First-principles data

Within PET-OMat-S (machine-learned potential), CaLaSi$_{2}$ in Amm2, no. 38 is found to have a Hill shear modulus of 37.32 GPa, a VRH Young's modulus of 92.65 GPa, a Poisson's ratio (Voigt–Reuss–Hill average) of 0.241, a longitudinal wave speed c$_{L}$ in a polycrystal of 5.267 km s⁻¹, a transverse acoustic velocity v$_{T}$ in polycrystalline form of 3.076 km s⁻¹ and a Debye temperature from elastic constants of 348.5 K.

Within DFT (PBEsol), CuAgCdGeS$_{2}$Te$_{2}$ in C2, no. 5 is found to have a Hill shear modulus of 18.37 GPa, a VRH Young's modulus of 49.78 GPa, a Poisson's ratio (Voigt–Reuss–Hill average) of 0.355, a longitudinal wave speed c$_{L}$ in a polycrystal of 3.804 km s⁻¹, a transverse acoustic velocity v$_{T}$ in polycrystalline form of 1.803 km s⁻¹ and a Debye temperature from elastic constants of 207.0 K.

KCdSbBrF$_{5}$ in P1, no. 1 was studied in DFT (PBEsol), where its Hill shear modulus equals 4.54 GPa, its VRH Young's modulus equals 12.40 GPa, its Poisson's ratio (Voigt–Reuss–Hill average) equals 0.366, its longitudinal wave speed c$_{L}$ in a polycrystal equals 2.396 km s⁻¹ and its transverse acoustic velocity v$_{T}$ in polycrystalline form equals 1.101 km s⁻¹.

TiAg$_{2}$ in P4/nmm, no. 129 was studied in PET-OMat-S (machine-learned potential), where its Hill shear modulus equals 29.98 GPa, its VRH Young's modulus equals 81.19 GPa, its C11 equals 152.4 GPa, its C12 equals 40.12 GPa, its C13 equals 86.48 GPa and its C33 equals 104.4 GPa.

Within r2SCAN meta-GGA, zircon-type ScVO$_{4}$ is found to have a Hill shear modulus of 51.97 GPa, a VRH Young's modulus of 141.0 GPa, a C11 of 279.9 GPa, a C12 of 84.31 GPa, a C13 of 110.0 GPa and a C33 of 316.2 GPa.

roquesite (CuInS$_{2}$) was studied in DFT (PBEsol), where its Hill shear modulus equals 26.55 GPa, its VRH Young's modulus equals 71.30 GPa, its C11 equals 96.04 GPa, its C12 equals 64.57 GPa, its C13 equals 65.61 GPa and its C33 equals 96.99 GPa.

Within MACE-MPA-0 (machine-learned potential), Ti$_{2}$GeO$_{6}$ in P$\bar{3}$1m, no. 162 is found to have a Hill shear modulus of 108.9 GPa, a VRH Young's modulus of 278.5 GPa, a C11 of 384.7 GPa, a C12 of 158.9 GPa, a C13 of 138.1 GPa and a C33 of 280.6 GPa.

Within PET-MAD-S 1.6 (machine-learned potential), Ti$_{4}$As$_{4}$Te$_{3}$Se in C2, no. 5 is found to have a Hill shear modulus of 54.84 GPa, a VRH Young's modulus of 132.6 GPa, a frequency of the highest optical mode at Γ in the computed cell of 288.6 cm-1, a mixing energy relative to TiAsTe and TiAsSe in the Immm structure of 11.42 meV/atom, a Poisson's ratio (Voigt–Reuss–Hill average) of 0.209 and a longitudinal wave speed c$_{L}$ in a polycrystal of 4.755 km s⁻¹.

Within PET-OMat-S (machine-learned potential), CaPdRhGe$_{2}$ in I$\bar{4}$m2, no. 119 is found to have a Hill shear modulus of 32.14 GPa, a VRH Young's modulus of 86.01 GPa, a C11 of 124.3 GPa, a C12 of 53.06 GPa, a C13 of 78.34 GPa and a C33 of 141.4 GPa.

Li$_{6}$H$_{5}$F in C2/m, no. 12 was studied in DFT (PBEsol), where its Hill shear modulus equals 44.54 GPa, its VRH Young's modulus equals 98.79 GPa, its frequency of the highest optical mode at Γ in the computed cell equals 1039 cm-1, its mixing energy relative to LiF and LiH in the Fm$\bar{3}$m structure equals 12.19 meV/atom, its Poisson's ratio (Voigt–Reuss–Hill average) equals 0.109 and its longitudinal wave speed c$_{L}$ in a polycrystal equals 9.422 km s⁻¹.

Within PET-OMAD-S (machine-learned potential), Sr$_{3}$Se$_{2}$Te in P$\bar{3}$m1, no. 164 is found to have a Hill shear modulus of 25.60 GPa, a VRH Young's modulus of 63.45 GPa, a C11 of 73.33 GPa, a C12 of 21.82 GPa, a C13 of 27.74 GPa and a C33 of 63.84 GPa.

Pb$_{6}$CdSe$_{7}$ in I4/mmm, no. 139 was studied in PET-OMAD-S (machine-learned potential), where its Hill shear modulus equals 21.05 GPa, its VRH Young's modulus equals 55.05 GPa, its C11 equals 76.13 GPa, its C12 equals 52.73 GPa, its C13 equals 12.78 GPa and its C33 equals 120.8 GPa.

Within MACE-MPA-0 (machine-learned potential), FeCr$_{2}$SnO$_{6}$ in R3, no. 146 is found to have a Hill shear modulus of 70.31 GPa, a VRH Young's modulus of 186.6 GPa, a C11 of 287.2 GPa, a C12 of 149.8 GPa, a C13 of 129.4 GPa and a C33 of 236.2 GPa.

Within r2SCAN meta-GGA, MgGeAs2 in I-42d is found to have a Hill shear modulus of 29.46 GPa, a VRH Young's modulus of 75.98 GPa, a C11 of 92.61 GPa, a C12 of 44.28 GPa, a C13 of 48.78 GPa and a C33 of 74.71 GPa.

Within PET-OMat-S (machine-learned potential), ScIn$_{2}$AlN$_{4}$ in C2/m, no. 12 is found to have a Hill shear modulus of 103.6 GPa, a VRH Young's modulus of 259.9 GPa, a Poisson's ratio (Voigt–Reuss–Hill average) of 0.254, a longitudinal wave speed c$_{L}$ in a polycrystal of 6.988 km s⁻¹, a transverse acoustic velocity v$_{T}$ in polycrystalline form of 4.012 km s⁻¹ and a Debye temperature from elastic constants of 587.3 K.

Within PET-OMat-S (machine-learned potential), Cu$_{2}$MgSiSe$_{2}$Te$_{2}$ in C2, no. 5 is found to have a Hill shear modulus of 20.79 GPa, a VRH Young's modulus of 55.16 GPa, a Poisson's ratio (Voigt–Reuss–Hill average) of 0.327, a longitudinal wave speed c$_{L}$ in a polycrystal of 4.074 km s⁻¹, a transverse acoustic velocity v$_{T}$ in polycrystalline form of 2.067 km s⁻¹ and a Debye temperature from elastic constants of 235.0 K.

Within r2SCAN meta-GGA, Zr2VMn in R-3m (remark: doubtful) is found to have a Hill shear modulus of 27.36 GPa, a VRH Young's modulus of 73.93 GPa, a C11 of 134.9 GPa, a C12 of 64.93 GPa, a C13 of 47.65 GPa and a C33 of 154.4 GPa.

Within DFT (PBEsol), MnAlSi in I4mm, no. 107 is found to have a Hill shear modulus of 144.6 GPa, a VRH Young's modulus of 343.0 GPa, a C11 of 333.2 GPa, a C12 of 109.0 GPa and a C13 of 116.4 GPa.

Ca2CdC3N6 in C2/m was studied in DFT (PBEsol) (remark: doubtful: it relaxed to a cell whose proportions differ from the given one's by over 8%), where its Hill shear modulus equals 20.23 GPa, its VRH Young's modulus equals 56.03 GPa, its frequency of the highest optical mode at Γ in the computed cell equals 2070 cm-1, its mixing energy relative to CdCN$_{2}$ and CaCN$_{2}$ in the R$\bar{3}$m structure equals 0.821 meV/atom, its Poisson's ratio (Voigt–Reuss–Hill average) equals 0.385 and its longitudinal wave speed c$_{L}$ in a polycrystal equals 5.881 km s⁻¹.

ordered Cd$_{0.25}$Mg$_{0.75}$O in Cmmm, no. 65 was studied in DFT (PBEsol), where its Hill shear modulus equals 92.07 GPa, its VRH Young's modulus equals 230.4 GPa, its Poisson's ratio (Voigt–Reuss–Hill average) equals 0.251, its longitudinal wave speed c$_{L}$ in a polycrystal equals 7.454 km s⁻¹ and its transverse acoustic velocity v$_{T}$ in polycrystalline form equals 4.296 km s⁻¹.

Within PET-OMAD-S (machine-learned potential), ordered RuAl$_{2.25}$In$_{0.75}$ in P2/m, no. 10 is found to have a Hill shear modulus of 63.19 GPa, a VRH Young's modulus of 158.9 GPa, a frequency of the highest optical mode at Γ in the computed cell of 403.8 cm-1, a Poisson's ratio (Voigt–Reuss–Hill average) of 0.257, a longitudinal wave speed c$_{L}$ in a polycrystal of 5.839 km s⁻¹ and a transverse acoustic velocity v$_{T}$ in polycrystalline form of 3.337 km s⁻¹.

KNaPb$_{2}$Br$_{6}$ in R3, no. 146 was studied in PET-OMat-S+D3(BJ) (machine-learned potential), where its Hill shear modulus equals 4.93 GPa, its VRH Young's modulus equals 13.68 GPa, its C11 equals 28.40 GPa, its C12 equals 18.35 GPa, its C13 equals 17.54 GPa and its C33 equals 21.79 GPa.

Within DFT (PBEsol), Cu2InGaSe3S in Cm is found to have a Hill shear modulus of 27.24 GPa, a VRH Young's modulus of 72.40 GPa, a frequency of the highest optical mode at Γ in the computed cell of 319.3 cm-1, a mixing energy relative to Cu$_{2}$InGaS$_{4}$ and Cu$_{2}$InGaSe$_{4}$ in the I$\bar{4}$2m structure of 2.663 meV/atom, a Poisson's ratio (Voigt–Reuss–Hill average) of 0.329 and a longitudinal wave speed c$_{L}$ in a polycrystal of 4.403 km s⁻¹.

BaAs in P-6m2 was studied in PET-OMAD-S (machine-learned potential), where its Hill shear modulus equals 14.54 GPa, its VRH Young's modulus equals 37.87 GPa, its C11 equals 59.99 GPa, its C12 equals 36.68 GPa, its C13 equals 16.66 GPa and its C33 equals 41.06 GPa.